With hybrid DFT (HSE06), we obtain for neutral Ni_Pd in TiPdNiSn (F-43m) (32-atom cell, chemical potentials of the pure elements) (remark: doubtful: it includes the strain energy of another functional's geometry) a defect formation energy of 0.44 eV.

With hybrid DFT (HSE06), we obtain for neutral V_Mg (site 3 of 3) in SrMg5Y4 (P4/mmm) (40-atom cell, chemical potentials of the pure elements) (remark: doubtful: it includes the strain energy of another functional's geometry) a defect formation energy of 1.80 eV.

Calculations on a neutral Se vacancy (site 5 of 7) in Hf3Sn2S3Se7 (P3m1) (45-atom cell, from the pure elements) with BEEF-vdW (remark: doubtful: it includes the strain energy of another functional's geometry) yield a defect formation energy of 0.87 eV.

With DFT-PBEsol, we obtain for neutral V_O (next to 1 Ge, 1 Hf and 1 Sn) in HfSnGe2O8 (C2/m) (36-atom cell, chemical potentials of the pure elements) a defect formation energy of 4.04 eV.

Calculations on neutral V_Sn in Sn2Se3 (R-3m) (in the tin-rich limit, using a cell of 35 atoms) with rVV10 yield a defect formation energy of 1.71 eV.

Calculations on neutral Ti_Fe (site 2 of 4) in Ti3Fe8Pt (P3m1) (36-atom cell, chemical potentials of the pure elements) with DFT (r2SCAN) (remark: doubtful) yield a defect formation energy of -0.15 eV.

With PET-MAD-S 1.6 (machine-learned potential), we obtain for a neutral Rh vacancy (site 1 of 2) in Sc4FeRh3 (I4/mmm) (32-atom cell, from the pure elements) a defect formation energy of 2.76 eV.

Calculations on neutral Ge_Cu (5-fold site) in La2PdCu3Ge4 (P-4m2) (30-atom cell, chemical potentials of the pure elements) with hybrid DFT (HSE06) (remark: doubtful: it includes the strain energy of another functional's geometry) yield a defect formation energy of 0.49 eV.